ωB97M-V//ωB97X-D3(BJ) run on gaseous TeCl(NEt2), name: chloro(diethylamido)tellurium finished: change in the anion's energy on relaxing from the neutral's geometry = -1.21 eV
ωB97M-V//ωB97X-D3(BJ) run on gaseous Fe(acac)3, name: tris(acetylacetonato)iron finished: change in the anion's energy on relaxing from the neutral's geometry = -0.32 eV